Computed values

| formula | symmetry | system | theory | remark | result |
|---|---|---|---|---|---|
| ScAlNb2O8 (scandium aluminum niobium oxide) | No. 8 | neutral Al antisite on the Nb site (AlNb) (5-fold site), 36-atom cell | DFT-PBEsol | - | net spin moment of the cell 2 μB; largest spin moment on one atom 0.917 μB |
| CaMg2Ti2O7 (calcium magnesium titanium oxide) | No. 44 | neutral Ti-site vacancy (VTi), 24-atom cell | HLE16 | - | net spin moment of the cell 4 μB; largest spin moment on one atom 0.900 μB |
| Ca2Ga2O5 (calcium gallium oxide) | No. 46 | Cd incorporated on the Ga sublattice (CdGa) (4-fold site), 12.5% Cd | DFT-PBEsol | doubtful | net spin moment of the cell 0.333 μB; largest spin moment on one atom 0.081 μB |
| α-PbO | - | Mo incorporated on the Pb sublattice (MoPb), 1 in 16 | rVV10 | doubtful: the moment doesn't fit the electron count, so bands are partly filled on this k-mesh | net spin moment of the cell 1.852 μB; largest spin moment on one atom 0.874 μB |
| NaBi2TaO6 (sodium bismuth tantalum oxide) | No. 146 | neutral Ta antisite on the Na site (TaNa), 40-atom cell | DFT-PBEsol | - | net spin moment of the cell 1.989 μB; largest spin moment on one atom 0.601 μB |
| gamma-H4NI | - | Te incorporated on the I sublattice (TeI), 1 in 8 | r2SCAN+rVV10 | - | net spin moment of the cell 1 μB; largest spin moment on one atom 0.422 μB |
| InGaWO6 (indium gallium tungsten oxide) | No. 113 | neutral Ga antisite on the W site (GaW), 36-atom cell | DFT-r2SCAN | - | net spin moment of the cell 2.997 μB; largest spin moment on one atom 0.655 μB |
| half-Heusler TiPtGe | F-43m | Fe substituting for Ti, 1 in 8 | DFT-r2SCAN | - | net spin moment of the cell 4 μB; largest spin moment on one atom 3.539 μB |
| SrAgTeF | No. 129 | Bi incorporated on the Te sublattice (BiTe), 1 in 8 | DFT-HSE06 | doubtful | net spin moment of the cell 1 μB |
| lithium niobite (LiNbO2) | - | Mg incorporated on the Nb sublattice (MgNb), 1 in 8 | mBEEF | doubtful: the moment doesn't fit the electron count, so bands are partly filled on this k-mesh | net spin moment of the cell 1.373 μB; largest spin moment on one atom 0.298 μB |
| TaWV2S8 | Pmm2 | Sb substituting for V (site 1 of 2), 1 in 4 | DFT-HSE06 | doubtful | net spin moment of the cell 1.363 μB |
| CsSnFBr2 | No. 2 | neutral Cs-site vacancy (VCs), 30-atom cell | DFT (LDA) | - | net spin moment of the cell 1 μB; largest spin moment on one atom 0.377 μB |